crystal & symmetry & theory & result \\
\hline
(100) AlNaTe2 surface & I4/mcm & r²SCAN+rVV10 & γ_surf 0.26 J/m^2 \\
AgSbSe & Pnma & DFT (r2SCAN) & G-modulus 11 GPa; Young's modulus (Y) 30 GPa \\
NbTe4 & P4/mcc & r²SCAN+rVV10 & bulk modulus B 42 GPa \\
LN-type zinc metatitanate & - & DFT (r2SCAN) & r2SCAN phonon thermal conductivity in the a direction at 300 K from Boltzmann transport theory 5.18 W/m·K; lattice contribution to the thermal conductivity along b at 300 K (Boltzmann transport, r2SCAN meta-GGA) 5.18 W/m·K; c-axis lattice thermal conductivity at 300 K from the Boltzmann transport equation with r2SCAN 5.68 W/m·K; MFP below which phonons contribute 50% of κ_lat at 300 K (r²SCAN, BTE) 34.7 nm; lattice contribution to the thermal conductivity at 300 K (directional average, single isotope per element, r2SCAN + BTE) 5.39 W/m·K; proportion of heat-carrying phonon scattering due to four-phonon interactions in an r2SCAN BTE calculation at 300 K 10.9 % \\